Formula, Symmetry, Theory, Average electron effective mass [m_0]
CsTmBeSe₃, P2₁/m, r2SCAN+rVV10, 0.54
CsReBr₄, Pbca, r2SCAN+rVV10, 23.00
RbTl(SeO4)2, R-3, r2SCAN, 0.69
GaCr₅Se₈, C2/m, r2SCAN, 1.20
GaTaO₄, C2/m, r2SCAN, 1.80
KCo₂SbCl₈, R-3, r2SCAN+U+rVV10, 12.00
Na₃OsO₄, P2/c, r2SCAN, 15.00
LiY₃SiS₇, P6₃, r2SCAN, 0.90